Simulation summary

Compound, Symmetry, Functional, Result
O₃PaTl, Pm-3m, r2SCAN meta-GGA, splitting between the lowest and next conduction bands at the conduction band minimum 0.42 eV; closest approach in energy of the top valence band to the next lower band around the VBM 0.53 eV; hole effective mass in the lightest direction 0.70 m_e; mh* along the heaviest direction 0.70 m_e; absolute VBM offset between spin channels 0.00 eV; energy separation to the next band at the valence band maximum 0.64 eV
Sc2MoO6, P42/mnm, r2SCAN+rVV10, splitting between the lowest and next conduction bands at the conduction band minimum 0.02 eV; closest approach in energy of the top valence band to the next lower band around the VBM 0.26 eV; hole effective mass in the lightest direction 1.99 m_e; mh* along the heaviest direction 2.39 m_e; absolute VBM offset between spin channels 0.00 eV; energy separation to the next band at the valence band maximum 0.58 eV
CIPS (CuInP₂S₆), -, r2SCAN meta-GGA, splitting between the lowest and next conduction bands at the conduction band minimum 0.39 eV; closest approach in energy of the top valence band to the next lower band around the VBM 0.00 eV; hole effective mass in the lightest direction 0.71 m_e; absolute VBM offset between spin channels 0.00 eV; energy separation to the next band at the valence band maximum 0.00 eV
chalcopyrite As₂BeGe, -, r2SCAN+rVV10, splitting between the lowest and next conduction bands at the conduction band minimum 0.17 eV; closest approach in energy of the top valence band to the next lower band around the VBM 0.00 eV; hole effective mass in the lightest direction 0.31 m_e; mh* along the heaviest direction 0.33 m_e; absolute VBM offset between spin channels 0.00 eV; energy separation to the next band at the valence band maximum 0.00 eV
Ca₂O₄Pb, Pbam, r2SCAN+rVV10, splitting between the lowest and next conduction bands at the conduction band minimum 1.35 eV; closest approach in energy of the top valence band to the next lower band around the VBM 0.25 eV; hole effective mass in the lightest direction 1.13 m_e; mh* along the heaviest direction 4.51 m_e; absolute VBM offset between spin channels 0.00 eV; energy separation to the next band at the valence band maximum 0.35 eV
BaO₂Zn, P3₁21, r2SCAN meta-GGA, splitting between the lowest and next conduction bands at the conduction band minimum 1.61 eV; closest approach in energy of the top valence band to the next lower band around the VBM 0.00 eV; hole effective mass in the lightest direction 3.95 m_e; mh* along the heaviest direction 4.51 m_e; absolute VBM offset between spin channels 0.00 eV; energy separation to the next band at the valence band maximum 0.08 eV
Ga₂O₇Si₂, C2/c, r2SCAN+rVV10, splitting between the lowest and next conduction bands at the conduction band minimum 2.20 eV; closest approach in energy of the top valence band to the next lower band around the VBM 0.00 eV; hole effective mass in the lightest direction 3.86 m_e; mh* along the heaviest direction 11.78 m_e; absolute VBM offset between spin channels 0.00 eV; energy separation to the next band at the valence band maximum 0.18 eV
BaCuTe₃Y, Cmcm, r2SCAN+rVV10, splitting between the lowest and next conduction bands at the conduction band minimum 0.67 eV; closest approach in energy of the top valence band to the next lower band around the VBM 0.01 eV; hole effective mass in the lightest direction 0.28 m_e; mh* along the heaviest direction 0.85 m_e; absolute VBM offset between spin channels 0.00 eV; energy separation to the next band at the valence band maximum 0.07 eV
Mo₂O₈PbTl₂, R-3m, r2SCAN+rVV10, splitting between the lowest and next conduction bands at the conduction band minimum 0.00 eV; closest approach in energy of the top valence band to the next lower band around the VBM 0.22 eV; hole effective mass in the lightest direction 1.48 m_e; mh* along the heaviest direction 3.09 m_e; absolute VBM offset between spin channels 0.00 eV; energy separation to the next band at the valence band maximum 0.38 eV
AlGa₃O₆, R-3, r2SCAN+rVV10, splitting between the lowest and next conduction bands at the conduction band minimum 2.76 eV; closest approach in energy of the top valence band to the next lower band around the VBM 0.02 eV; hole effective mass in the lightest direction 2.29 m_e; mh* along the heaviest direction 2.29 m_e; absolute VBM offset between spin channels 0.00 eV; energy separation to the next band at the valence band maximum 0.20 eV
Nd₂O₂Se, P-3m1, r2SCAN meta-GGA, splitting between the lowest and next conduction bands at the conduction band minimum 2.37 eV; closest approach in energy of the top valence band to the next lower band around the VBM 0.00 eV; hole effective mass in the lightest direction 0.64 m_e; mh* along the heaviest direction 3.16 m_e; absolute VBM offset between spin channels 0.00 eV; energy separation to the next band at the valence band maximum 0.00 eV
Cl₂CsHgNO₃, P6₃/mmc, r2SCAN+rVV10, splitting between the lowest and next conduction bands at the conduction band minimum 0.37 eV; closest approach in energy of the top valence band to the next lower band around the VBM 0.00 eV; hole effective mass in the lightest direction 44.44 m_e; absolute VBM offset between spin channels 0.00 eV; energy separation to the next band at the valence band maximum 0.00 eV
BiGaO3, Pcca, r2SCAN+rVV10, splitting between the lowest and next conduction bands at the conduction band minimum 1.86 eV; closest approach in energy of the top valence band to the next lower band around the VBM 0.09 eV; hole effective mass in the lightest direction 1.32 m_e; mh* along the heaviest direction 1.91 m_e; absolute VBM offset between spin channels 0.00 eV; energy separation to the next band at the valence band maximum 0.55 eV
BiCaO₆SrTb, P-1, r2SCAN+rVV10, splitting between the lowest and next conduction bands at the conduction band minimum 0.23 eV; closest approach in energy of the top valence band to the next lower band around the VBM 0.00 eV; hole effective mass in the lightest direction 1.93 m_e; mh* along the heaviest direction 13.99 m_e; absolute VBM offset between spin channels 0.00 eV; energy separation to the next band at the valence band maximum 0.07 eV
hexagonal β-CCuNS, -, r2SCAN meta-GGA, splitting between the lowest and next conduction bands at the conduction band minimum 0.85 eV; closest approach in energy of the top valence band to the next lower band around the VBM 0.00 eV; hole effective mass in the lightest direction 0.78 m_e; mh* along the heaviest direction 1.29 m_e; absolute VBM offset between spin channels 0.00 eV; energy separation to the next band at the valence band maximum 0.00 eV
Cu₂RbS₄V, Ama2, r2SCAN meta-GGA, splitting between the lowest and next conduction bands at the conduction band minimum 0.05 eV; closest approach in energy of the top valence band to the next lower band around the VBM 0.01 eV; hole effective mass in the lightest direction 1.08 m_e; mh* along the heaviest direction 7.20 m_e; absolute VBM offset between spin channels 0.00 eV; energy separation to the next band at the valence band maximum 0.08 eV
SrAl4O7, C2/c, r2SCAN+rVV10, splitting between the lowest and next conduction bands at the conduction band minimum 2.71 eV; closest approach in energy of the top valence band to the next lower band around the VBM 0.68 eV; hole effective mass in the lightest direction 0.69 m_e; absolute VBM offset between spin channels 0.00 eV; energy separation to the next band at the valence band maximum 0.76 eV
LiNbO3-type MgO₃Sn, -, r2SCAN+rVV10, splitting between the lowest and next conduction bands at the conduction band minimum 3.91 eV; closest approach in energy of the top valence band to the next lower band around the VBM 0.00 eV; hole effective mass in the lightest direction 2.84 m_e; mh* along the heaviest direction 3.03 m_e; absolute VBM offset between spin channels 0.00 eV; energy separation to the next band at the valence band maximum 0.20 eV
Be₂CdSe₃, Fdd2, r2SCAN+rVV10, splitting between the lowest and next conduction bands at the conduction band minimum 0.06 eV; closest approach in energy of the top valence band to the next lower band around the VBM 0.00 eV; hole effective mass in the lightest direction 0.38 m_e; mh* along the heaviest direction 3.14 m_e; absolute VBM offset between spin channels 0.00 eV; energy separation to the next band at the valence band maximum 0.05 eV
wurtzite BrLi, -, r2SCAN+rVV10, splitting between the lowest and next conduction bands at the conduction band minimum 2.05 eV; closest approach in energy of the top valence band to the next lower band around the VBM 0.00 eV; hole effective mass in the lightest direction 1.04 m_e; mh* along the heaviest direction 3.42 m_e; absolute VBM offset between spin channels 0.00 eV; energy separation to the next band at the valence band maximum 0.07 eV
BiGdTe₃, R3m, r2SCAN+rVV10, splitting between the lowest and next conduction bands at the conduction band minimum 0.26 eV; closest approach in energy of the top valence band to the next lower band around the VBM 0.11 eV; hole effective mass in the lightest direction 0.64 m_e; mh* along the heaviest direction 0.68 m_e; absolute VBM offset between spin channels 0.06 eV; energy separation to the next band at the valence band maximum 0.19 eV
NaSe₂Tb, R-3m, r2SCAN meta-GGA, splitting between the lowest and next conduction bands at the conduction band minimum 3.00 eV; closest approach in energy of the top valence band to the next lower band around the VBM 0.00 eV; hole effective mass in the lightest direction 0.57 m_e; mh* along the heaviest direction 2.83 m_e; absolute VBM offset between spin channels 0.00 eV; energy separation to the next band at the valence band maximum 0.00 eV
BCu₂GaSe₄, I-4, r2SCAN meta-GGA, splitting between the lowest and next conduction bands at the conduction band minimum 0.73 eV; closest approach in energy of the top valence band to the next lower band around the VBM 0.06 eV; hole effective mass in the lightest direction 0.68 m_e; mh* along the heaviest direction 0.89 m_e; absolute VBM offset between spin channels 0.00 eV; energy separation to the next band at the valence band maximum 0.12 eV
As₃Sr₂Zn₂, C2/m, r2SCAN+rVV10, splitting between the lowest and next conduction bands at the conduction band minimum 0.85 eV; closest approach in energy of the top valence band to the next lower band around the VBM 0.41 eV; hole effective mass in the lightest direction 0.19 m_e; mh* along the heaviest direction 5.33 m_e; absolute VBM offset between spin channels 0.00 eV; energy separation to the next band at the valence band maximum 0.70 eV